Simulation summary

* (1̄11)-oriented monoclinic HfO₂ after surface hydroxylation (2.3 × 10¹⁴ terminal and 2.3 × 10¹⁴ bridging OH groups/cm²), surface Hf atom (bonded to 6 O and H; 1.6 Å below the adsorbate-free surface's top heavy atom) beside intact adsorbed SiHMe3, coverage 0.76 per nm²: r²SCAN ΔSCF on r²SCAN+rVV10 geometries (remark: its lab check passed, but had no case like this; its calibration, in a metal, may not carry over; less sure for a transition metal in a compound) binding energy Eb of the hafnium 4f7/2 level with respect to the vacuum level of the surface without adsorbates (calibrated to one measured line) 21.52 eV